Within DFT-HSE06, MoN (space group P63/mmc) (+0.5% uniaxial strain along [0001]) is found to have a calculated band gap of 0.0 eV. Experiment gives unstrained MoN (phase not stated) a band gap of 0 eV (a metal, no gap).